formula; space group; theory; density of states within about 0.2 eV of the Fermi level [states/eV per atom]
W5Cr; C2/m; r2SCAN; 0.459